Calculated properties

## amorphous InGaZnO₄ surface with OH at an areal density of 6.9 nm⁻², Mo atom (in HMoO3; bonded to 3 O, and to O of the surface) of the adsorbed product of the step O-MoO2Cl* + H2O → O-MoO2(OH)* + HCl (earlier: MoO2Cl2 binds at O-H and loses Cl as HCl), adsorbate coverage of 0.86 per nm²
r2SCAN ΔSCF on r2SCAN+rVV10 geometries results
remark: its lab check passed, but had no case like this; one small patch, and a learned potential made the glass; the surface is metastable, as it has a lower form; its calibration, in a metal, may not carry over; the product may have lower forms; less sure, as electrons probably drifted into a level that the hole pulls down; functionals disagree widely; less sure for a transition metal in a compound
Mo 3d5/2 XPS peak position on a binding-energy scale zeroed at the adsorbate-free surface's vacuum level and calibrated with one measured line: 237.32 eV